Task: estimate the PBEsol on HSE06 geometries result for a substitutional Au atom complexed with interstitial O in Si (charge 0, spin 1/2, about Cs symmetry, nucleus: Si with 3 Si at 2.33 to 2.36 Å and 1 Au at 2.42 Å, with the most spin, mean of 2 alike) (remark: the isotropic part lacks core polarization).
Answer: isotropic hyperfine constant a(²⁹Si) -62.4 MHz and ²⁹Si anisotropic HFCC A_aniso (A∥ = A_iso + 2A_aniso) -17.6 MHz

Q: What does r²SCAN on HSE06 geometries give for an As-for-Si substitution complexed with a vacancy on the Si sublattice in 4H-SiC (4H polytype, charge -2, spin 1/2, on the quasi-cubic site of Si and the quasi-cubic site of Si, about C1 symmetry, nucleus: Si with 4 C at 1.83 to 1.91 Å, 1.83 Å from the atom with the most spin) (remark: the isotropic part lacks core polarization)?
A: The isotropic hyperfine constant a(²⁹Si) is 30.4 MHz and the ²⁹Si anisotropic HFCC A_aniso (A∥ = A_iso + 2A_aniso) is 0.59 MHz.

Q: What does HSE06 give for B on Si's site next to C on O's site in alpha-quartz SiO2 (P3221) (charge 0, spin 1/2, about C1 symmetry, nucleus: Si with 3 O at 1.62 to 1.63 Å and 1 C at 1.85 Å, 1.85 Å from the atom with the most spin) (remark: the isotropic part lacks core polarization)?
A: The isotropic hyperfine constant a(²⁹Si) is 55.4 MHz and the ²⁹Si anisotropic HFCC A_aniso (A∥ = A_iso + 2A_aniso) is -3.33 MHz.

Task: estimate the r²SCAN on HSE06 geometries result for a B-for-Si substitution complexed with interstitial H in sinoite (Si2N2O) (charge +1, spin 1/2, about C1 symmetry, nucleus: Si with 1 O at 1.61 Å and 3 N at 1.69 to 1.80 Å, 1.8 Å from the atom with the most spin) (remark: the isotropic part lacks core polarization).
Answer: isotropic hyperfine constant a(²⁹Si) 21.8 MHz and ²⁹Si anisotropic HFCC A_aniso (A∥ = A_iso + 2A_aniso) -0.29 MHz

Q: What does r²SCAN on HSE06 geometries give for a Ti-for-Si substitution complexed with interstitial H in β-Si3N4 (#176) (charge 0, spin 1/2, about Cs symmetry, nucleus: Si with 4 N at 1.67 to 1.78 Å, 2.81 Å from the atom with the most spin) (remark: the isotropic part lacks core polarization)?
A: The isotropic hyperfine constant a(²⁹Si) is -40.9 MHz and the ²⁹Si anisotropic HFCC A_aniso (A∥ = A_iso + 2A_aniso) is -1.21 MHz.